{"formula": "C dangling bond (backed by three Si, a C adatom over a second-layer C) with added F near the interface of nitrided SiO2 on the polar faces of 4H-SiC", "case": "nitrided a-SiO₂ on 4H-SiC(0001), Si face, interface 1, 0.4 Å into the SiO₂", "xc": "DFT (r2SCAN)", "remark": "one site in one model; the site was built around H, so may be tight; a lower structure may be missing; not checked against measurements", "ΔEr for passivation at EF = (Ec + Ev)/2 of 4H-SiC (atoms exchanged with F₂ molecules, negative = exothermic) [eV]": -3.40, "reaction energy for defect + HF → passivated defect + 1/2 H₂ (negative if exothermic), Fermi level at midgap of 4H-SiC [eV]": -0.58}
{"formula": "N dangling bond + F, backed by two Si, near the interface of Si₃N₄ on polar Al₀.₂₅Ga₀.₇₅N faces", "case": "d = 3.3 Å into a-Si₃N₄ from the metal-polar (0001) Al₀.₂₅Ga₀.₇₅N interface (#1)", "xc": "DFT (r2SCAN)", "remark": "one site in one model; the defect moves or rebonds away from this site; the site was built around H, so may be tight; a lower structure may be missing; the passivant doesn't stay bonded at the defect; not checked against measurements", "final-minus-initial energy of the passivation reaction, exchanging atoms with molecular F₂, at EF = Ev + Eg/2 of Al₀.₂₅Ga₀.₇₅N [eV]": -1.45, "defect passivation reaction energy from HF evolving 1/2 H₂, exothermic negative, EF at midgap of Al₀.₂₅Ga₀.₇₅N [eV]": 1.37}
{"formula": "an O vacancy with added 2 F near the interface of Al2O3 on In0.5Ga0.5As(110)", "case": "0.3 Å into the amorphous Al2O3 from interface 1, the upper (110) face of In0.5Ga0.5As against Al2O3", "xc": "HISS", "remark": "one site in one model; includes a wider rearrangement of the stack; not checked against measurements", "final-minus-initial energy of the passivation reaction, exchanging atoms with molecular F₂, at EF = Ev + Eg/2 of In₀.₅Ga₀.₅As [eV]": -8.39, "passivation reaction energy (negative if exothermic) from 2 HF, releasing H2 (Fermi level at mid-gap of In0.5Ga0.5As) [eV]": -2.31}
{"formula": "O vacancy with 2 added F atoms near the amorphous ZrO₂/amorphous SiO₂ interface", "case": "at a depth of 1.2 Å in amorphous ZrO₂ from interface 1", "xc": "DFT (r2SCAN)", "remark": "one site in one model; the defect moves or rebonds away from this site; a lower structure may be missing; not checked against measurements", "passivation reaction energy referenced to F₂ molecules, with the Fermi level at mid-gap of amorphous ZrO₂ (negative = exothermic) [eV]": -7.28, "E_pass for passivation with 2 HF molecules and H₂ evolution, negative if exothermic, EF = midgap of amorphous ZrO₂ [eV]": -1.65}
{"formula": "N_O+F near the a-SiO₂/a-InGaZnO₄ interface (model 2)", "case": "at a depth of 1.5 Å in amorphous InGaZnO₄ from interface 1", "xc": "DFT (r2SCAN)", "remark": "one site in one model; includes a wider rearrangement of the stack; an unsure charge correction; its depth differs with its charge; not checked against measurements", "passivation reaction energy referenced to F₂ molecules, with the Fermi level at mid-gap of amorphous InGaZnO₄ (negative = exothermic) [eV]": -3.11, "reaction energy of passivation by HF with release of 1/2 H₂, Fermi level at midgap of amorphous InGaZnO₄ (negative = exothermic) [eV]": -0.29}
{"formula": "an O vacancy with added F near the interface of amorphous Al2O3 on amorphous SiO2", "case": "2.6 Å into the amorphous Al2O3 from interface 1", "xc": "hybrid DFT (HSE06)", "remark": "one site in one model; a nearby site is lower; a lower state of another sort isn't counted; a lower structure may be missing; not checked against measurements", "passivation reaction energy referenced to F₂ molecules, with the Fermi level at mid-gap of amorphous Al₂O₃ (negative = exothermic) [eV]": -5.72, "reaction energy of passivation by HF with release of 1/2 H₂, Fermi level at midgap of amorphous Al₂O₃ (negative = exothermic) [eV]": -2.81}
{"formula": "a Si dangling bond (backed by two Si and one O) with added F near the interface of HfSiO4 on Si(001)", "case": "0.7 Å into the Si from interface 1, the upper (001) face of Si against HfSiO4", "xc": "hybrid DFT (HSE06)", "remark": "one site in one model; the site was built around H, so may be tight; a lower structure may be missing; not checked against measurements", "passivation energy E_pass vs. molecular F₂ (EF = Ev + Eg/2 of Si, exothermic if negative) [eV]": -5.25, "reaction energy ΔE of defect + HF → passivated defect + 1/2 H₂ (Fermi level at Si midgap, negative when exothermic) [eV]": -2.35}
{"formula": "Si₀.₅Ge₀.₅(001)/SiO₂ interface with Si₀.₅Ge₀.₅ pseudomorphically strained to Si", "case": "Si dangling bond (backed by two Si and one Ge, a model of the Pb1 centre) with added F near the interface, in the Si₀.₅Ge₀.₅, 1.0 Å away from interface 1", "xc": "HISS", "remark": "one site in one model; the site was built around H, so may be tight; a lower structure may be missing; not checked against measurements", "final-minus-initial energy of the passivation reaction, exchanging atoms with molecular F₂, at EF = Ev + Eg/2 of Si₀.₅Ge₀.₅ [eV]": -4.81, "defect passivation reaction energy from HF evolving 1/2 H₂, exothermic negative, EF at midgap of Si₀.₅Ge₀.₅ [eV]": -1.77}